Simulation summary

crystal	symmetry	system	method	relative energy taking the P-6m2 atomic ordering with 38% unlike-species pairs as zero [meV per atom]
hexagonal K3Cl2Br	P-6m2	P-6m2-type order, 19% pairs of dissimilar atoms	DFT (PBE)	-1.459
trigonal K3ClBr2	P3m1	P3m1-type order, 31% pairs of dissimilar atoms	DFT (PBEsol)	0.689